{"formula": "GaPO2S2", "sg": "P1", "xc": "r2SCAN shifted to the HSE06 gap", "onset of direct absorption at 1 per μm [eV]": 4.74, "calculated onset above band gap [eV]": 0.42, "onset of direct absorption at 10 per μm [eV]": 4.99, "direct absorption at 589 nm [per μm]": 0.00, "efficiency of an ideal solar cell 0.5 μm thick by direct absorption [%]": 0.0}
{"formula": "RbNa2AgO2", "sg": "Pnnm", "xc": "r2SCAN shifted to the HSE06 gap", "onset of direct absorption at 1 per μm [eV]": 3.69, "calculated onset above band gap [eV]": 0.51, "onset of direct absorption at 10 per μm [eV]": 4.18, "direct absorption at 589 nm [per μm]": 0.00, "efficiency of an ideal solar cell 0.5 μm thick by direct absorption [%]": 0.7}
{"formula": "Cs2 F8 Np1", "sg": "I4/mmm", "xc": "r2SCAN shifted to the HSE06 gap", "onset of direct absorption at 1 per μm [eV]": 4.88, "calculated onset above band gap [eV]": 1.65, "onset of direct absorption at 10 per μm [eV]": 4.97, "direct absorption at 589 nm [per μm]": 0.00, "efficiency of an ideal solar cell 0.5 μm thick by direct absorption [%]": 0.1}
{"formula": "C16H10O10Zn2", "sg": "P-1", "xc": "r2SCAN+rVV10 shifted to the HSE06 gap", "onset of direct absorption at 1 per μm [eV]": 3.52, "calculated onset above band gap [eV]": 0.00, "onset of direct absorption at 10 per μm [eV]": 3.52, "direct absorption at 589 nm [per μm]": 0.00, "efficiency of an ideal solar cell 0.5 μm thick by direct absorption [%]": 1.2}
{"formula": "Rb3Y2ScO6", "sg": "C2/m", "xc": "r2SCAN shifted to the HSE06 gap", "onset of direct absorption at 1 per μm [eV]": 5.29, "calculated onset above band gap [eV]": 0.24, "onset of direct absorption at 10 per μm [eV]": 5.68, "direct absorption at 589 nm [per μm]": 0.00, "efficiency of an ideal solar cell 0.5 μm thick by direct absorption [%]": 0.0}
{"formula": "H2 N1 O3 Rb1 S1", "sg": "Pbca", "xc": "r2SCAN shifted to the HSE06 gap", "onset of direct absorption at 1 per μm [eV]": 8.23, "calculated onset above band gap [eV]": 1.04, "onset of direct absorption at 10 per μm [eV]": 9.13, "direct absorption at 589 nm [per μm]": 0.00, "efficiency of an ideal solar cell 0.5 μm thick by direct absorption [%]": 0.0}
{"formula": "H1 O4 Rb1 Si1 Sr1", "sg": "P2_1", "xc": "r2SCAN shifted to the HSE06 gap", "onset of direct absorption at 1 per μm [eV]": 6.67, "calculated onset above band gap [eV]": 0.93, "onset of direct absorption at 10 per μm [eV]": 7.34, "direct absorption at 589 nm [per μm]": 0.00, "efficiency of an ideal solar cell 0.5 μm thick by direct absorption [%]": 0.0}
{"formula": "DyNbO4", "sg": "C2/c", "xc": "r2SCAN shifted to the HSE06 gap", "remark": "4f levels left out", "onset of direct absorption at 1 per μm [eV]": 5.39, "calculated onset above band gap [eV]": 0.14, "onset of direct absorption at 10 per μm [eV]": 5.68, "direct absorption at 589 nm [per μm]": 0.00, "efficiency of an ideal solar cell 0.5 μm thick by direct absorption [%]": 0.0}
{"formula": "Br1 Cl3 Mg1 Tl2", "sg": "Immm", "xc": "r2SCAN+rVV10 shifted to the HSE06 gap", "onset of direct absorption at 1 per μm [eV]": 4.67, "calculated onset above band gap [eV]": 0.33, "onset of direct absorption at 10 per μm [eV]": 5.16, "direct absorption at 589 nm [per μm]": 0.00, "efficiency of an ideal solar cell 0.5 μm thick by direct absorption [%]": 0.0}
{"formula": "magnetoplumbite-type BaFe12O19", "xc": "r2SCAN+U shifted to the HSE06 gap", "onset of direct absorption at 1 per μm [eV]": 3.17, "calculated onset above band gap [eV]": 0.49, "onset of direct absorption at 10 per μm [eV]": 3.39, "direct absorption at 589 nm [per μm]": 0.00, "efficiency of an ideal solar cell 0.5 μm thick by direct absorption [%]": 2.5}
{"formula": "x-Ca2SiO4", "xc": "r2SCAN shifted to the HSE06 gap", "onset of direct absorption at 1 per μm [eV]": 6.86, "calculated onset above band gap [eV]": 0.73, "onset of direct absorption at 10 per μm [eV]": 7.46, "direct absorption at 589 nm [per μm]": 0.00, "efficiency of an ideal solar cell 0.5 μm thick by direct absorption [%]": 0.0}
{"formula": "triclinic Mg2B2O5", "xc": "r2SCAN shifted to the HSE06 gap", "onset of direct absorption at 1 per μm [eV]": 7.46, "calculated onset above band gap [eV]": 0.28, "onset of direct absorption at 10 per μm [eV]": 8.80, "direct absorption at 589 nm [per μm]": 0.00, "efficiency of an ideal solar cell 0.5 μm thick by direct absorption [%]": 0.0}